Simulation summary

When the aqueous cleavage of the Ti-O bond of TiF3-OTi(OH)3 (a cluster model of TiO2) by acid hydrolysis with H3O⁺ (3 further explicit waters, etchant at 1 mol/L, hydrolysis) is calculated with PBE0-D3(BJ)/SMD//B3LYP-D4 (remark: this method missed its lab check; the change with temperature is unreliable; probably too high, as the hydronium must stay beside the bond; the metal has fewer neighbors than in many solids, so may react far more easily than its film; the metal may hold too few waters; ωB97M-V's barriers on metals are below measured ones; forms with a further bridge, which can be much lower, were left out), the log10(k_Eyring/s⁻¹) per bond at 80 °C with 1 mol/L etchant is 4.5 and the log10(k_Eyring/s⁻¹) per bond at 160 °C with 1 mol/L etchant is 4.0.
When the gas-phase dissociative ionization e⁻ + PtMe2(cod) → PtMe(cod) + CH3⁺ + 2 e⁻ (cod: 1,5-cyclooctadiene) is calculated with r²SCAN-D4//ωB97X-D3(BJ) (remark: not checked against measurements), the thermochemical threshold at 0 K is 13.02 eV.
We ran CCSD(T)//ωB97X-D3(BJ) on the gas-phase dissociative ionization e⁻ + C2H5F → CH3CHF⁺ + H + 2 e⁻ (parent molecule: fluoroethane) and found that its thermochemical threshold at 0 K is 12.10 eV.
We ran HSE06 ΔSCF on r²SCAN geometries on sodium on the aluminum site (NaAl) in AlN (charge -2, atom: N with 3 Al at 1.80 to 1.81 Å and 1 Na at 2.17 Å, 2.2 Å from the defect) (remark: such values missed their lab check) and found that its N 1s binding energy shift with respect to the pristine bulk is -2.30 eV.